DFT results

Q: What does r2SCAN+U give for MgFeTi(PO₄)₃ (space group R3c)?
A: The heat of formation is -2.65 eV atom⁻¹.

Task: estimate the r2SCAN+rVV10 result for indium monotelluride (space group I4/mmm).
Answer: magnetic moment 0.00 Bohr magnetons per atom